DFT results

Crystal; Space group; Functional; Cohesive energy per unit volume (AFQMC) [eV/Å³]
chalcopyrite BeSiN2; I-42d; derived from r2SCAN and from AFQMC on cohesion (with the RPA's size correction); 0.709
tetragonal LiCuP₂N₄; I4̄; derived from r2SCAN and from AFQMC on cohesion (with the RPA's size correction); 0.487
wurtzite AlN; P63mc; derived from r2SCAN and from AFQMC on cohesion (with the RPA's size correction); 0.562
rhombohedral AgAsO₃; R3̄; derived from r2SCAN and from AFQMC on cohesion (with the RPA's size correction); 0.326